Computed values

Task: estimate the LAK on r²SCAN geometries result for an O atom (bonded to 2 Ga and 1 Zn at 1.88 to 1.97 Å) in InGaZnO4 in a low-density amorphous state at 5.53 g/cm³ (quenched, defect-free, sample ID 4) (remark: such values missed their lab check; a learned potential made the glass).
Answer: ¹⁷O quadrupolar coupling constant C_Q 5.02 MHz

Q: What does LAK on r²SCAN geometries give for an O atom (bonded to 1 Ga and 2 Zn; 2.77 Å from the defect) at an O vacancy (charge 0; the missing O was bonded to 1 In, 1 Ga and 2 Zn; nearest metals Ga at 1.7 Å, Zn at 1.7 Å, In at 1.8 Å, Zn at 2.3 Å and In at 3.4 Å) in amorphous phase of In-Ga-Zn-O with 1:1:2 cation stoichiometry (remark: such values missed their lab check; a learned potential made the glass)?
A: The ¹⁷O quadrupolar coupling constant C_Q is 3.61 MHz.

Task: estimate the HSE06 on r²SCAN geometries result for an O atom (bonded to 2 In and 2 Zn; 2.91 Å from the defect) at an O vacancy holding one H (charge +1; as H on metal; the missing O was bonded to 3 In and 1 Zn; nearest metals In at 2.0 Å, In at 2.4 Å, In at 2.5 Å, Zn at 2.9 Å and In at 3.4 Å) in amorphous In-Ga-Zn oxide (In:Ga:Zn = 5:1:3) (remark: such values missed their lab check; a learned potential made the glass; the structure isn't a minimum in HSE06).
Answer: ¹⁷O quadrupolar coupling constant C_Q 2.82 MHz

Task: estimate the HSE06 on r²SCAN geometries result for an O atom (bonded to 3 In; 3.10 Å from the defect) at interstitial H (charge -1; as H on metal; nearest metals Zn at 1.6 Å, In at 1.8 Å, In at 3.2 Å, In at 3.4 Å and Ga at 3.5 Å) in amorphous In-Ga-Zn oxide (In:Ga:Zn = 2:1:1) (remark: such values missed their lab check; a learned potential made the glass; usually not the lowest form at this charge; includes a lasting rearrangement of the glass).
Answer: ¹⁷O quadrupolar coupling constant C_Q 4.28 MHz